Calculated properties

formula; space group; case; functional; remark; result
aluminium nitride; -; germanium-germanium pair (Ge_Al–Ge_Al), charge 0, atom: Ge with 3 N at 2.00 to 2.01 Å, part of the defect; r2SCAN ΔSCF; such values missed their lab check; "Ge 2p core-level binding energy shift relative to substitutional Ge on the Al site in charge state +1 -2.20 eV; initial-state contribution to the Ge 2p core-level shift relative to substitutional Ge on the Al site in charge state +1 -1.99 eV; final-state contribution to the Ge 2p core-level shift relative to Ge on the Al site in charge state +1 -0.21 eV"
additional S atom in a-Ta4N5; -; mean across simulation boxes, uncorrected for zero-point motion; RPBE on rescaled r2SCAN geometries; "not checked against measurements; a most stable site has a host atom moved to another place, and a lower one may have been missed; a site's energy may be too low, if the glass itself settled; a learned potential made the glass"; energy change per atom on dissolving from triplet S2 gas into the most stable site -1.38 eV
tetragonal Nb4N3; I4/mmm; iron dopant on a niobium site, lowest-energy inequivalent site; PBEsol on r2SCAN geometries; not checked against measurements; Fe impurity formation energy, referenced to bulk Fe and bulk Nb 2.39 eV
InGaZnO4 (amorphous, low density, 5.53 g/cm³); -; "O atom (neighbours Ga at 1.82 Å (which has 4 O), In at 2.13 Å (3 O), In at 2.20 Å (6 O); 2.95 Å from the defect) at an O vacancy with one H 2.7 Å away (charge -1; as H on metal; the missing O was bonded to 2 In and 1 Zn; the metals nearest to the vacant site are Zn at 1.7 Å, In at 1.7 Å, In at 2.3 Å, Zn at 3.2 Å and In at 3.3 Å)"; DFT-r2SCAN; "not checked against measurements; a learned potential made the glass; metals trap two of the electrons, and in HSE06 such forms are almost never as stable as charge +1; without the cell's charged background, about 0.2 eV higher per unit of positive charge; with the core hole its sign may differ"; "initial-state ΔBE(O 1s) vs. the O mean in the defect-free film -0.26 eV; initial-state O 1s core-level binding energy shift relative to the same atom in the defect-free structure -0.68 eV"
Ca-Hf co-doped h-BN-like AlN (8.33% Ca, 8.33% Hf of cation sites), constrained to be planar; -; in-plane cell vectors of the wurtzite phase's (0001) plane scaled by -1% biaxial strain, one special quasi-random Al40Ca4Hf4N48 cell; r2SCAN+rVV10; not checked against measurements; "cell parameter a 3.171 angstrom; c-axis lattice parameter 4.607 angstrom"
HfZrO4; Pc; Al on Hf's site next to La on Hf's site, polar orthorhombic phase, Hf and Zr in alternate (001) planes, charge -2, atom: Al with 5 O at 1.83 to 2.15 Å, part of the defect; PBEsol ΔSCF on r2SCAN geometries; such values missed their lab check, which had only other elements; Al 2p core-level binding energy shift relative to substitutional Al on the Hf site in charge state -1 -0.20 eV
an extra Ru atom in amorphous GeSe; -; charge +2, Fermi level at mid-gap, mean over cells' lowest sites; DD-PBE0 on r2SCAN geometries; "not checked against measurements; a learned potential made the glass; the glass settled further in some cells"; E_sol (ref. free Ru atom) -6.15 eV
freestanding (010)-oriented antipolar Pbca HfO2 thin film with a thickness of 6 cation layers; -; orientation referred to a 10.0 Å × 5.2 Å × 5.0 Å cell, in-plane strain εxx = εyy = +1.5%, uncovered faces; r2SCAN on r2SCAN+rVV10 geometries; "not checked against measurements; it may have no barrier to the lower form; only metastable"; "γ_surf (mean of both faces, relative to the equally strained crystal) 1.8 J m-2; total energy minus that of the strain-free bulk P21/c structure 535.0 meV per cation; vacuum-level difference ΔE_vac between the two sides (absolute value) 0.00 eV"
splitting of adsorbed WCl5 into adsorbed WCl4 and one Cl adatom on the Si-terminated (112) face of tetragonal WSi2 precovered with chlorine at an areal density of 6.4 atoms/nm²; -; 1.24 nm² of surface per periodic cell; optB88-vdW//rev-vdW-DF2; "the same calculation in rev-vdW-DF2 missed its lab check on clean surfaces' barriers; the layer has a lower arrangement that the search missed; the saddle has no imaginary mode on a rigid slab; the surface itself rearranges; the layer rearranges into a lower form than its reference; may include a further rebuilding of the surface; it binds differently on the clean surface"; change in transition-state energy from the clean surface, with both energies relative to the gas 3.10 eV
amorphous In-Ga-Zn-O (In:Ga:Zn = 4:1:1); -; "O atom (bonded to 2 In and 1 Ga; to 2 In, 1 Ga and 1 Zn without the defect; 2.37 Å from the defect) at an O vacancy (charge +2; the missing O was bonded to 4 In; nearest metals In at 2.2 Å, In at 2.4 Å, In at 2.5 Å, In at 2.7 Å and In at 3.6 Å)"; LAK on r2SCAN geometries; "such values missed their lab check; a learned potential made the glass"; ¹⁷O quadrupole coupling constant (C_Q) 4.85 MHz
the gas-phase protolysis RhCl3 + HN(CH3)2 → Rh(N(CH3)2)Cl2 + HCl; -; -; ωB97X-D3(BJ); -; "r(H-N) for the reacting bond of reactant 2 1.01 angstrom; Mayer's bond order for the reacting hydrogen-nitrogen bond in the second-listed reactant 0.98"
Ga–O bond rupture by aqueous HF attack on gallium silicate modeled as the [Ga(OH)3–OSi(OH)3]⁻ cluster; -; +3 explicit H₂O, c(etchant) = 1 mol/L, metal first coordinates the entering group, alternative to the most favorable path found; ωB97M-V/SMD//B3LYP-D4; "this method missed its lab check; the metal has fewer neighbors than in many solids, so may react far more easily than its film; the metal may hold too few waters; ωB97M-V's barriers on metals are below measured ones; forms with a further bridge, which can be much lower, were left out"; largest free energy barrier at 25 °C measured from the reactants or any preceding minimum 57.9 kJ mol⁻¹
amorphous oxide of Ga and Zn in the atomic ratio 1:5; -; "Zn atom (bonded to 4 O; 3.43 Å from the defect) at an O vacancy holding one H (charge +1; as H on metal; the missing O was bonded to 1 Ga and 3 Zn; nearest metals Zn at 1.7 Å, Zn at 2.1 Å, Zn at 2.2 Å, Ga at 3.0 Å and Zn at 3.4 Å)"; DFT-r2SCAN; "such values missed their lab check; a learned potential made the glass"; "⁶⁷Zn quadrupole coupling constant (C_Q) 31.7 MHz; quadrupolar asymmetry 0.50"
elementary step ScBr3* → ScBr2* + Br* on Al3Sc(111) (Al/Sc termination, Sc precoverage 10.3 nm⁻²); -; 1.16 nm² of surface per periodic cell; RPBE//rev-vdW-DF2; -; "transition-state energy relative to the gas-phase reactant -2.98 eV; change in transition-state energy from the clean surface, with both energies relative to the gas -1.76 eV"
a shorted capacitor of wurtzite Al0.86Sc0.14N (0001) between N-ended NbN(111) electrodes; -; 8 cation planes thick, ordered alloy with zigzag chains of the rarer cation, rock-salt NbN strained to fit the film, single domain, planes counted from the interface that the polarization points away from; r2SCAN+rVV10; "not checked against measurements; an electrode reconstructed; an interface reacted"; "DOS(EF) of cation plane 1 0.00048 per eV per cation; DOS(EF) of cation plane 2 3.8e-05 per eV per cation; DOS(EF) of cation plane 3 1.3e-05 per eV per cation; DOS(EF) of cation plane 4 5e-06 per eV per cation; DOS(EF) of cation plane 5 2.7e-05 per eV per cation; DOS(EF) of cation plane 6 8.4e-05 per eV per cation"
the reaction MoOCl4* + Al* → MoOCl3* + AlCl* on Mo(110) precovered with 14.3 Al per nm²; -; 1.12 nm² cell; harmonic transition-state theory on r2SCAN+rVV10//rev-vdW-DF2; "the same calculation in rev-vdW-DF2 missed its lab check on clean surfaces' barriers; it may split as it lands; only an estimate, as no saddle converged; may be too fast, as any rise to the separated fragments isn't counted"; "log10 of the forward rate constant in site⁻¹ s⁻¹ at 200 °C and unit coverages 2.3; log10 of the forward rate constant in site⁻¹ s⁻¹ at 300 °C and unit coverages 4.2; log10 of the forward rate constant in site⁻¹ s⁻¹ at 400 °C and unit coverages 5.6"
OH-terminated α-cristobalite SiO2(101) with 4.9 OH nm⁻² as single silanols; -; "reaction O-InMe2* + glycol → O-InMe(OCH2CH2OH)* + CH4 (co-reactant's ligand exchange; following O-H* + InMe3 → O-InMe2* + CH4; the grafted In is bonded to one O and one OH of the surface), calculated in a cell of 1.63 square nanometers"; HSE06-D3(BJ)//r2SCAN+rVV10; -; "calculated band gap of the thin slab before the reaction step (surface states included) 5.89 eV; E_HOMO − E_vac of the slab before the reaction step -7.14 eV; E_LUMO − E_vac of the slab before reaction -1.25 eV; calculated thin-slab band gap with surface states for the activated complex 6.14 eV; calculated final-state band gap Eg of the thin slab (with surface states, without any gas-phase product) 5.84 eV; E_HOMO (slab, vs. vacuum, after reaction, any gas product removed) -7.29 eV"
gaseous ReO; -; name: rhenium monoxide; G0W0@ωB97X-D3(BJ)//ωB97X-D3(BJ); "not checked against measurements; a ground state's spin is unsure; lacks the spin-orbit correction"; "electron binding energy of occupied level 7, numbered downward from the highest with degenerate levels taken together 14.0 eV; electron binding energy of occupied level 8, numbered downward from the highest with degenerate levels taken together 14.3 eV; electron binding energy of occupied level 9, numbered downward from the highest with degenerate levels taken together 14.3 eV; electron binding energy of occupied level 10, numbered downward from the highest with degenerate levels taken together 28.8 eV"
MgZnO2; Pmc21; Pd on Mg's site, an ordered alloy; DD-RSH-CAM; -; "most positive stable charge 3 e; q_min (lowest stable charge state) -1 e"
amorphous In-Ga-Zn-O (In:Ga:Zn = 2:1:3); -; "14 non-hydroxyl O atoms (those within 4 Å of the defect) at interstitial H (charge +1; as a hydroxyl; nearest metals In at 2.5 Å, In at 2.6 Å, Ga at 2.6 Å, Zn at 2.7 Å and In at 2.7 Å)"; DFT-r2SCAN; "not checked against measurements; a learned potential made the glass; without the cell's charged background, about 0.2 eV higher per unit of positive charge"; mean initial-state chemical shift in O 1s binding energy with respect to the same sites in the defect-free host 0.12 eV
substrate-free ZrO2 film 6 cation layers thick, cut parallel to the (110) plane of the tetragonal P42/nmc crystal; -; planes indexed using lattice constants 3.6, 3.6, 5.2 Å, after adsorption of 1 H2O on each face of the 26 Å² cell; HSE06 on r2SCAN+rVV10 geometries; "not checked against measurements; the bare film is only metastable; it may have no barrier to the lower form; sensitive to the arrangement of H; only metastable"; ionisation energy minus that of the adsorbate-free film (taken from the bulk valence band edge, mean of both sides) -0.96 eV
amorphous In-Ga-Zn-O (In:Ga:Zn = 1:3:2); -; "Ga atom (bonded to 4 O; 3.78 Å from the defect) at interstitial H (charge +1; as a hydroxyl; nearest metals Ga at 2.4 Å, Zn at 2.6 Å, Ga at 2.7 Å, Ga at 2.9 Å and Zn at 3.0 Å)"; DFT-r2SCAN; "such values missed their lab check; a learned potential made the glass"; "⁷¹Ga NMR quadrupolar coupling parameter C_Q 15.5 MHz; quadrupolar asymmetry 0.63"
Al(111) (clean surface); -; ordered monolayer of the alcohol C8H18O (R-OH → RO* + ½ H2, R = octyl); optB88-vdW on rev-vdW-DF2 geometries; this kind of calculation missed its lab check; optimal packing density among 3.63, 4.15 and 4.84 (lowest energy per molecule) 3.63 molecules/nm²
Cu(cyclo[CCHCHCHCH])(P(CH3)3) adsorbed on Al/Cu-terminated η2-CuAl(001) (axes b < c < a); -; -; RPBE//rev-vdW-DF2; the same calculation in rev-vdW-DF2 missed its lab check; formation energy referenced to solid Cu and gas-phase CH4, PH3 and H2 7.93 eV
HfF4(-111); -; top Hf atom (originally bonded to 6 F) carrying 4 Cl (the surface has 4 F fewer), simulation cell with a 1.78 nm² cross-section parallel to the surface; r2SCAN+rVV10; a state may be metastable; "Hf Bader charge 2.56 e; total Bader charge of the ligands -2.45 e; Hf atom outward displacement 0.38 angstrom; d_min(Hf–surface) 2.12 angstrom; no. of Hf-surface bonds left 2"
Zn_6/c-TaN(100) (clean surface, distorted cubic substrate); -; lowest-energy geometry found, no chemical reaction with the support; RPBE; "the same calculation in r2SCAN+rVV10 missed its lab check; a larger cell may hold a lower, longer shape; a soft, vacancy-free slab, unlike the real crystal"; "−E_form per atom of the adsorbed cluster, relative to isolated adatoms (positive = stable) 0.27 eV; dissociation energy for loss of one atom as an isolated adatom 0.27 eV; formation energy per metal atom (reference: bulk metal) 0.32 eV; cohesive energy per atom of the adsorbed cluster, including its bonding to the surface, vs. free atoms (positive = bound) 0.42 eV; fragmentation energy, N → 4 + 2 atoms, both fragments adsorbed 0.46 eV; fragmentation energy, N → 3 + 3 atoms, both fragments adsorbed 0.45 eV"
cubic aluminium antimonide; F-43m; PKA on the Sb sublattice, PKA bonded to 4 Al, 144-atom supercell, T = 0 K, recoil about 3° off [-1-1-1] and 3° from the direction to a bonded neighbor, impact parameter 0.1 Å with the Al atom 2.7 Å ahead, single trajectory at a PKA energy of 10.9 eV; PBEsol on r2SCAN geometries; not checked against measurements; stored energy E_stored of the displacement damage after structural relaxation 3.81 eV
ZnEt2 adsorbed on bare β-Si3N4(10-10); -; non-dissociative adsorption, θ = 0.76 nm⁻²; ωB97M-V//r2SCAN+rVV10; "not checked against measurements; at best metastable, as a reacted form is lower in r2SCAN+rVV10"; adsorption energy (negative if bound) -1.55 eV
Ga_As centre near the interface of HfO2-capped GaAs(110); -; 5.2 Å deep in GaAs, measured from interface 1 (upper (110) face of GaAs against HfO2), 4 Ga neighbours; DFT-HSE06; "one site in one model; this method missed its lab check"; "U_eff (q = 0) 0.42 eV; U_eff (q = -1) 0.17 eV"
bare β-Ga2O3(010); -; ordered monolayer of the phosphonic acid C8H19O3P (R-PO(OH)2 → RPO3H* + H*, R = octyl, H* on a surface anion), 4.37 molecules per nm², 3 per cell; r2SCAN+rVV10 on rev-vdW-DF2 geometries; "not checked against measurements; the uncoated surface has a lower, rebuilt form; protons moved, so the layer isn't quite the equation's product"; SAM formation energy per molecule vs the unfunctionalized surface and gas-phase precursor (negative if exothermic) -4.16 eV
amorphous In-Ga-Zn-O (In:Ga:Zn = 3:1:1); -; "O atom (bonded to 2 In and 1 Ga; 3.18 Å from the defect) at an O vacancy holding one H (charge -1; as H on metal; the missing O was bonded to 2 In and 2 Zn; nearest metals Zn at 1.8 Å, Zn at 1.9 Å, In at 2.1 Å, In at 2.6 Å and Zn at 3.7 Å)"; DFT-r2SCAN; "not checked against measurements; a learned potential made the glass; it may ionize in a larger cell; metals trap two of the electrons, and in HSE06 such forms are almost never as stable as charge +1; without the cell's charged background, about 0.2 eV higher per unit of positive charge; with the core hole its sign may differ"; "initial-state ΔBE(O 1s) vs. the O mean in the defect-free film 0.20 eV; initial-state O 1s core-level binding energy shift relative to the same atom in the defect-free structure -0.01 eV"
third transition state in the aqueous cleavage of the Ge-N bond of GeF3-NHGe(OH)3 (a cluster model of the oxidised surface of a nitride of Ge) by water; -; "3 further explicit waters, in pure water, associative path; at this point: H transfer"; ωB97M-V/SMD//B3LYP-D4; -; "WBI(Ge–N_leaving) 0.67; intrinsic atomic orbital (IAO) charge on the Ge center 1.84 e; IAO charge on the leaving N -0.99 e"